rhombohedral Bi2Se3, two-dimensional structure, 3L by PBE0@PBE → E_vac − E_VBM 5.95 eV
Hf3Co2Si3 (Cmcm) by r2SCAN meta-GGA → ΔHf -0.82 eV per atom